Calculated properties

| crystal | symmetry | system | method | mean strain normal to the load axis [%] |
|---|---|---|---|---|
| LaYO3 | P-3m1 | +2% uniaxial strain along [0001] | DFT (r2SCAN) | -0.487 |
| Ag$_4$Rh | I4/m | -2.4% [001] uniaxial strain | DFT (r2SCAN) | 1.067 |
| 1T-TiTe2 | P-3m1 | +1% uniaxial strain along [1-100] | r²SCAN+D3(BJ) | -0.252 |
| Pb$_5$SSe$_3$Te | I4mm | -2.25% [001] uniaxial strain | hybrid DFT (HSE06) | 0.254 |
| SnGe | P63mc | +1% uniaxial strain along [0001] | DFT (r2SCAN) | -0.155 |